r2SCAN gives ordered Cu3In0.5Ga0.5 in #25 a reflectance (450 nm) of 40 %, a reflectance (550 nm) of 66 %, a reflectance (633 nm) of 87 % and a reflectance (650 nm) of 88 %.
r2SCAN gives Mo5Zr in #12 a reflectance (450 nm) of 58 %, a reflectance (550 nm) of 61 %, a reflectance (633 nm) of 61 % and a reflectance (650 nm) of 62 %.